Simulation summary

Al6P5As (P3m1); DFT-PBE (remark: doubtful: the result may have an error that comes from the set-up or the analysis); electron effective mass: 0.33 m_e
Ga3Al2P2As3 (Imm2); DFT-PBE; electron effective mass: 0.09 m_e
ScPb2TaO6 (Pmm2), +2% biaxial strain in the (001) plane; DFT (LDA); electron effective mass: 0.31 m_e
GeSi4C5 (I-4); GFN1-xTB (tight binding) (remark: doubtful); electron effective mass: 0.41 m_e